The (101) surface of Sc2Cu2Bi (P4/mbm) (6.7 Å film) was studied in r2SCAN+SOC (remark: doubtful: it includes the strain energy of another functional's geometry), where its specific surface energy equals 1.22 J m⁻².

Within PET-OMAD-S (machine-learned potential), Ag4Al3 (11-20) (R3m, rhombohedral) (thickness t = 5.8 Å) is found to have a specific surface energy of 1.10 J m⁻².

Within r²SCAN, LaBiO4 (001) (C2/c, monoclinic) (thickness t = 6.2 Å) is found to have a specific surface energy of 1.04 J m⁻².

Within HSE03, NbPtGe (010) (P21/m, monoclinic) (thickness t = 5.8 Å) (remark: doubtful: it includes the strain energy of another functional's geometry) is found to have a specific surface energy of 2.06 J m⁻².

Within PBEsol, the (010) surface of Ba2Ir2BGe2 (C2/m) (6.4 Å film) is found to have a specific surface energy of 1.15 J m⁻².

Within r²SCAN, HfPd2Cu (100) (I4/mmm, tetragonal) (thickness t = 9.8 Å) is found to have a specific surface energy of 2.13 J m⁻².

Within PET-MAD-S 1.6 (machine-learned potential), the (010) surface of SnGeSeTe (R3m) (8.3 Å film) is found to have a specific surface energy of 0.28 J m⁻².

YPdAuAg (100) (I-4m2, tetragonal) (thickness t = 4.2 Å) was studied in MS1 (remark: doubtful: it includes the strain energy of another functional's geometry), where its specific surface energy equals 1.14 J m⁻².